First-principles data

With PET-OMAD-S (machine-learned potential), we obtain for Ag<sub>2</sub>Pb<sub>3</sub> [P6<sub>3</sub>/mmc] a lowest optical phonon at the zone centre (negative if imaginary) of 24.60 cm⁻¹.
With TASK, we obtain for HfRuBr<sub>6</sub> [P-31m] (in the HfRuI<sub>6</sub> lattice) a computed band gap of 1.97 eV.
Calculations on MnFe<sub>5</sub>Pt<sub>2</sub> [I4/mmm] with PET-OMat-S (machine-learned potential) yield a bulk modulus of 117 GPa.
Calculations on NbNi [P4/mmm] with DFT-LDA yield a volume of 13.4 Å³ per atom.